Computed values

Formula & Case & Functional & Mo-O Wiberg bond order (bond to the leaving group) & Intrinsic atomic orbital charge on the central Mo [e] & Intrinsic atomic orbital charge on the leaving O [e] & Mo-F Wiberg bond order (forming bond) \\
\hline
MoO$_{2}$(OH)-OMoO$_{2}$OH (MoO$_{3}$ cluster model) + F⁻ at TS1 of aqueous Mo-O bond cleavage & 2 further explicit waters, etchant at 1 mol/L, a path on which the metal first binds the new group; at this point: Mo-F forms and H transfer & ωB97M-V/SMD//B3LYP-D4 & 0.87 & 1.94 & -0.82 & 0.04 \\